| Compound | Symmetry | Case | Theory | Remark | Threshold energy hν for an absorption coefficient of 1 per μm including the spin-orbit interaction [eV] |
|---|---|---|---|---|---|
| Rb2Te2 (rubidium telluride) | Pbam, No. 55 | gap: HSE06, wavelength: 589, thickness: 500 | r2SCAN with spin-orbit coupling, by independent particles and with the shift to HSE06's gap, where absorption reaches 1 per μm | by direct transitions alone, 0.31 eV above the indirect gap | 1.20 |
| Ga5As5H5I2BrCl2 | P3m1, No. 156 | gap: HSE06, wavelength: 589, thickness: 500 | r2SCAN with spin-orbit coupling, by independent particles and with the shift to HSE06's gap, where absorption reaches 1 per μm | 0.66 eV above the gap | 1.59 |
| LuNbO3 (lutetium niobium oxide) | Ima2, No. 46 | gap: HSE06, wavelength: 589, thickness: 500 | r2SCAN with spin-orbit coupling, by independent particles and with the shift to HSE06's gap, where absorption reaches 1 per μm | - | 2.24 |